C$_{2}$H$_{2}$Cl$_{2}$N$_{2}$PbS$_{2}$ [P2$_{1}$2$_{1}$2$_{1}$] by r2SCAN+rVV10 → mean Bader basin volume (Pb) 22.6 Å³, mean Bader basin volume (C) 9.8 Å³, mean Bader basin volume (N) 14.3 Å³, mean Bader basin volume (H) 3.9 Å³, mean Bader basin volume (S) 24.5 Å³, mean Bader basin volume (Cl) 29.2 Å³
Sr2Cu4Ga3Al [P-4m2] by r2SCAN meta-GGA → mean Bader basin volume (Sr) 18.3 Å³, mean Bader basin volume (Cu) 19.5 Å³, mean Bader basin volume (Ga) 19.9 Å³, mean Bader basin volume (Al) 13.7 Å³
KVHSe2O7 [P21/m] by r2SCAN+U → mean Bader basin volume (K) 19.6 Å³, mean Bader basin volume (V) 7.5 Å³, mean Bader basin volume (H) 1.2 Å³, mean Bader basin volume (Se) 14.2 Å³, mean Bader basin volume (O) 15.4 Å³
CsPaPt$_{2}$Sb$_{2}$ [P$\bar{3}$m1] by r2SCAN+rVV10 → mean Bader basin volume (Cs) 39.0 Å³, mean Bader basin volume (Pa) 19.9 Å³, mean Bader basin volume (Pt) 26.4 Å³, mean Bader basin volume (Sb) 30.1 Å³
Ru$_{2}$Th [Fd$\bar{3}$m] by r2SCAN meta-GGA → mean Bader basin volume (Th) 20.2 Å³, mean Bader basin volume (Ru) 17.7 Å³
Ga$_{9}$SnY$_{2}$ [P4/mmm] by r2SCAN meta-GGA → mean Bader basin volume (Y) 15.4 Å³, mean Bader basin volume (Ga) 20.3 Å³, mean Bader basin volume (Sn) 22.8 Å³
Ba2MgPt3Sn4 [P-4m2] by r2SCAN meta-GGA → mean Bader basin volume (Ba) 26.2 Å³, mean Bader basin volume (Mg) 7.5 Å³, mean Bader basin volume (Pt) 28.7 Å³, mean Bader basin volume (Sn) 26.1 Å³
Co$_{2}$FeGa$_{4}$ [I4/mmm] by r2SCAN meta-GGA → mean Bader basin volume (Fe) 12.3 Å³, mean Bader basin volume (Co) 12.6 Å³, mean Bader basin volume (Ga) 13.8 Å³
SrLa3Cu4O10 [Pm] by r2SCAN meta-GGA → mean Bader basin volume (Sr) 15.6 Å³, mean Bader basin volume (La) 17.2 Å³, mean Bader basin volume (Cu) 9.5 Å³, mean Bader basin volume (O) 11.7 Å³
AlPd$_{4}$Y$_{5}$ [P4/mmm] by r2SCAN meta-GGA → mean Bader basin volume (Y) 15.9 Å³, mean Bader basin volume (Pd) 27.5 Å³, mean Bader basin volume (Al) 29.1 Å³
SeSiY$_{2}$ [C2/c] by r2SCAN meta-GGA → mean Bader basin volume (Y) 16.1 Å³, mean Bader basin volume (Si) 34.6 Å³, mean Bader basin volume (Se) 32.5 Å³
Ba$_{4}$O$_{12}$PoRu$_{3}$ [C2/m] by r2SCAN meta-GGA → mean Bader basin volume (Ba) 22.9 Å³, mean Bader basin volume (Ru) 10.5 Å³, mean Bader basin volume (Po) 14.3 Å³, mean Bader basin volume (O) 13.0 Å³
Y3Mg3IrCuAg [P-6] by r2SCAN meta-GGA → mean Bader basin volume (Y) 17.4 Å³, mean Bader basin volume (Mg) 8.8 Å³, mean Bader basin volume (Ir) 40.8 Å³, mean Bader basin volume (Cu) 39.5 Å³, mean Bader basin volume (Ag) 37.7 Å³
CoGeIrTi [I$\bar{4}$m2] by r2SCAN meta-GGA → mean Bader basin volume (Ti) 8.8 Å³, mean Bader basin volume (Co) 11.9 Å³, mean Bader basin volume (Ir) 19.0 Å³, mean Bader basin volume (Ge) 13.5 Å³
AlFO$_{4}$S [C2/c] by r2SCAN meta-GGA → mean Bader basin volume (Al) 3.1 Å³, mean Bader basin volume (S) 3.2 Å³, mean Bader basin volume (O) 14.3 Å³, mean Bader basin volume (F) 12.8 Å³
B$_{7}$RuTa$_{3}$ [Cmcm] by r2SCAN meta-GGA → mean Bader basin volume (Ta) 11.9 Å³, mean Bader basin volume (Ru) 12.2 Å³, mean Bader basin volume (B) 7.9 Å³
GeIr$_{6}$Zn$_{5}$ [Cmmm] by r2SCAN meta-GGA → mean Bader basin volume (Ir) 17.5 Å³, mean Bader basin volume (Zn) 9.5 Å³, mean Bader basin volume (Ge) 10.6 Å³
Ge$_{6}$TaV$_{2}$ [C222] by r2SCAN meta-GGA → mean Bader basin volume (Ta) 14.6 Å³, mean Bader basin volume (V) 10.8 Å³, mean Bader basin volume (Ge) 16.5 Å³
Cl$_{6}$Cs$_{2}$KLa [P2$_{1}$/c] by r2SCAN+rVV10 → mean Bader basin volume (Cs) 40.1 Å³, mean Bader basin volume (K) 20.4 Å³, mean Bader basin volume (La) 20.5 Å³, mean Bader basin volume (Cl) 38.1 Å³
PbFeO(BO3) [Pnma] by r2SCAN+U → mean Bader basin volume (Pb) 24.4 Å³, mean Bader basin volume (Fe) 7.6 Å³, mean Bader basin volume (B) 1.7 Å³, mean Bader basin volume (O) 13.8 Å³
Al$_{3}$Ga$_{2}$Zn$_{2}$ [C2/m] by r2SCAN meta-GGA → mean Bader basin volume (Zn) 16.0 Å³, mean Bader basin volume (Ga) 18.2 Å³, mean Bader basin volume (Al) 14.3 Å³
Ga$_{4}$In$_{2}$Sn [Cmmm] by r2SCAN meta-GGA → mean Bader basin volume (In) 25.6 Å³, mean Bader basin volume (Ga) 19.5 Å³, mean Bader basin volume (Sn) 24.6 Å³
Ba3Ag2N [C2/c] by r2SCAN meta-GGA → mean Bader basin volume (Ba) 32.4 Å³, mean Bader basin volume (Ag) 43.8 Å³, mean Bader basin volume (N) 20.1 Å³
Cl$_{6}$LiRbTc [P$\bar{3}$1c] by r2SCAN+rVV10 → mean Bader basin volume (Rb) 28.3 Å³, mean Bader basin volume (Li) 3.5 Å³, mean Bader basin volume (Tc) 12.4 Å³, mean Bader basin volume (Cl) 31.1 Å³
AcCr$_{2}$LaO$_{8}$ [I$\bar{4}$m2] by r2SCAN+U → mean Bader basin volume (La) 18.2 Å³, mean Bader basin volume (Cr) 7.8 Å³, mean Bader basin volume (Ac) 20.5 Å³, mean Bader basin volume (O) 16.5 Å³
Y5Zr3Ni16As12 [P-62m] by r2SCAN meta-GGA → mean Bader basin volume (Y) 14.7 Å³, mean Bader basin volume (Zr) 13.1 Å³, mean Bader basin volume (Ni) 13.0 Å³, mean Bader basin volume (As) 18.7 Å³
Ag$_{2}$PdPt [R3m] by r2SCAN meta-GGA → mean Bader basin volume (Pd) 16.1 Å³, mean Bader basin volume (Pt) 17.6 Å³, mean Bader basin volume (Ag) 15.1 Å³
Al$_{8}$Fe$_{4}$U [I4/mmm] by r2SCAN meta-GGA → mean Bader basin volume (U) 21.3 Å³, mean Bader basin volume (Fe) 19.0 Å³, mean Bader basin volume (Al) 11.8 Å³
Ni$_{4}$TaZn$_{5}$ [P4/mmm] by r2SCAN meta-GGA → mean Bader basin volume (Ta) 16.3 Å³, mean Bader basin volume (Ni) 12.1 Å³, mean Bader basin volume (Zn) 11.8 Å³
filled skutterudite Fe$_{4}$P$_{12}$Sm by r2SCAN meta-GGA → mean Bader basin volume (Sm) 15.9 Å³, mean Bader basin volume (Fe) 10.0 Å³, mean Bader basin volume (P) 14.9 Å³
CLa$_{3}$O$_{2}$ [Immm] by r2SCAN meta-GGA → mean Bader basin volume (La) 20.8 Å³, mean Bader basin volume (C) 18.9 Å³, mean Bader basin volume (O) 14.5 Å³
C9H4ClErN2O8 [P-1] by r2SCAN+rVV10 → mean Bader basin volume (Er) 12.3 Å³, mean Bader basin volume (C) 8.2 Å³, mean Bader basin volume (O) 15.0 Å³, mean Bader basin volume (N) 15.1 Å³, mean Bader basin volume (H) 5.6 Å³, mean Bader basin volume (Cl) 5.2 Å³